Task: estimate the WC result for NaLi2Lu3S6 [C2/m, no. 12] (remark: doubtful: it includes the strain energy of another functional's geometry).
Answer: mixing enthalpy with respect to R-3m LiLuS2 and R-3m NaLuS2 10.53 meV/atom